At the r2SCAN+D3 level, Se-As-Te-Ga glass (15 at.% As, 10.3 at.% Te and 6 at.% Ga, balance Se) (remark: a learned potential made the glass) shows a ΔE<sub>f</sub> of -0.0498 eV/atom.

According to r2SCAN+D3, Te-Si-Sb-Ge glass (13 at.% Si, 11 at.% Sb and 5 at.% Ge, balance Te) (remark: a learned potential made the glass) has a ΔE<sub>f</sub> of 0.0279 eV/atom.

At the r2SCAN+D3 level, Se-Ge-S glass (26 at.% Ge and 18.5 at.% S, balance Se) (remark: a learned potential made the glass) shows a ΔE<sub>f</sub> of -0.160 eV/atom.

At the DFT-r2SCAN level, silicon yttrium oxide glass (Y/(Si+Y) = 0.41) (remark: a learned potential made the glass) shows a ΔE<sub>f</sub> of -3.283 eV/atom.

According to DFT-r2SCAN, amorphous Si51La31Y18 oxynitride with 37% N (remark: a learned potential made the glass) has a ΔE<sub>f</sub> of -2.606 eV/atom.

According to DFT-r2SCAN, AlSiON glass (19.2 at.% Al, 18.5 at.% Si, 55.5 at.% O and 6.9 at.% N) (remark: a learned potential made the glass) has a ΔE<sub>f</sub> of -2.75 eV/atom.

According to DFT-r2SCAN, silicon lanthanum aluminum oxide glass (La/(Si+La+Al) = 0.26, Al/(Si+La+Al) = 0.16) (remark: a learned potential made the glass) has a ΔE<sub>f</sub> of -3.182 eV/atom.

According to r2SCAN+D3, Se-Ge-Ga glass (37 at.% Ge and 15 at.% Ga, balance Se) (remark: a learned potential made the glass) has a ΔE<sub>f</sub> of -0.238 eV/atom.